Calculated properties

Crystal; Space group; Case; Functional; Remark; Relaxation volume ΔV_rel of the 0 charge state [Å3]; Rate of change of formation energy with (001) in-plane biaxial tensile strain at charge 0 [meV/%]; ∂E_form/∂ε for [110] uniaxial loading with free lateral relaxation, tensile strain positive, charge 0 [meV/%]
zinc-blende SiGe; F-43m; Hf on Si's site, an ordered alloy, in its lowest form at each charge; DD-r²SCAN; not checked against measurements; 15.2; -107; -52